First-principles data

Task: estimate the DD-PBE0 on HSE06 geometries result for the germanium–fluorine complex (Ge_In–F_i) in bixbyite In2O3 (charge +1, spin 1/2, on the In site with 6 O at a mean 2.18 Å, about C1 symmetry, nucleus: In with 1 F at 2.14 Å and 6 O at 2.14 to 2.29 Å, 2.29 Å from the atom with the most spin) (remark: a lower, rearranged state exists; the isotropic part lacks core polarization).
Answer: isotropic ¹¹⁵In hyperfine coupling a -32.4 MHz and axial ¹¹⁵In hyperfine coupling b (A∥ = a + 2b) -0.89 MHz

Q: What does ωB97M-V//ωB97X-D3(BJ) give for the gas-phase dissociation Ir(hfac)(CO) → Ir(CO) + hfac (hfac: hexafluoroacetylacetonato) (remark: not checked against measurements)?
A: The bond dissociation energy at 0 K is 3.67 eV.

Task: estimate the r2SCAN on r2SCAN+rVV10 geometries result for one NH3 molecule in amorphous Si46N32C26H28 (SiCN:H, [H] = 21 at.%) (diffusion bottleneck of a single cell, in an Si11C5N6 ring, centered 1.79 Å from the closest atom of the guest-free glass, closest contact d(H–N) = 1.85 Å) (remark: not checked against measurements; the glass is a bond-switching model; for the intact gas, which may also react with the glass).
Answer: barrier to permeation (highest point of the easiest path through the glass, relative to the free gas) 0.67 eV

Q: What does rev-vdW-DF2 give for PF3 on the Si-terminated (110) surface of Mo3Si (remark: this method missed its lab check)?
A: The adsorption energy (negative if bound) is -1.44 eV and the formation energy (against HF(g), PH3(g) and H2(g)) is -2.84 eV.

Task: estimate the r2SCAN + Landauer transport result for interstitial C at the Σ27 35.4° asymmetric GB (1 -4 1)/(-11 -4 5) in fcc Cu (MLFF-screened site, rank 3 out of 65 counting from the most stable, areal solute concentration 1.23 atoms/nm²) (remark: this method missed its lab check on pure metals' clean boundaries).
Answer: specific resistance added to the clean boundary's 0.104 fΩ m², specific resistance 0.271 fΩ m², mean electron reflection probability 23.5 % and Landauer conductance per area 0.8653 ×10¹⁵ S/m²

Q: What does transition-state theory on rev-vdW-DF2//r2SCAN+rVV10 give for the reaction Hf(NMe2)4 → C8H23HfN4* + H* (by C-H scission; Hf(NMe2)4 = tetrakis(dimethylamido)hafnium) at a full inhibitor layer of acetylacetone (enol) (bound by Hacac → C5H7O2* + ½ H2; 2.5 per nm²) on bare Ru(0001) (1.57 nm² cell, gas at 10 Pa) (remark: not checked against measurements; the inhibitors move aside, over an unknown barrier; with estimated vibrations)?
A: The log10 of the rate constant of the reaction from the adsorbed state in s⁻¹ (250 °C) is -0.6.

Q: What does ωB97M-V/SMD//B3LYP-D4 with no outer waters give for the aqueous conversion of [Bi(C3H4N2)(H2O)7]³⁺ (dodecahedral, singlet, ligand bound by 1 ring N, protonated at ring N) to [Bi(C3H4N2)(H2O)6]³⁺ (pentagonal bipyramidal, singlet, ligand bound by 1 ring N, protonated at ring N) (balanced by liquid water; ligand, in any protonation state: pyrazole) (remark: not checked against measurements)?
A: The standard Gibbs energy change at 25 °C is 11.0 kJ/mol.

Q: What does detailed balance with unit sticking on optB88-vdW//rev-vdW-DF2 give for CH2CHI adsorbed on Rh(111) (remark: the same calculation in rev-vdW-DF2 missed its lab check on binding energies; some starts fell apart, so it may be short-lived)?
A: The log10 of the desorption rate constant in s⁻¹ (200 °C) is -3.6, the log10 of the desorption rate constant in s⁻¹ (300 °C) is 0.0 and the log10 of the desorption rate constant in s⁻¹ (400 °C) is 2.5.